First-principles data

Calculations on C2H11N9O8 [Cc] with r2SCAN+rVV10 yield a distance to the next valence band of 0.00 eV.

Calculations on HgNb$_{2}$O$_{6}$ [C2/m] with HSE06 hybrid DFT yield a calculated least direct gap of 4.16 eV, a calculated band gap with spin-orbit coupling of 3.57 eV and a calculated least direct gap with spin-orbit coupling of 4.12 eV.

Calculations on BaMg$_{4}$Zn$_{2}$ [Cmmm] with r2SCAN meta-GGA yield an elastic constant (C11) of 46.0 GPa, an elastic constant (C12) of 33.9 GPa, an elastic constant (C13) of 30.6 GPa, an elastic constant (C22) of 41.0 GPa, an elastic constant (C23) of 33.9 GPa and an elastic constant (C33) of 48.1 GPa.

Calculations on MgWRu2 [P4/mmm] with r2SCAN meta-GGA yield a volume of 14.9 Å³/atom.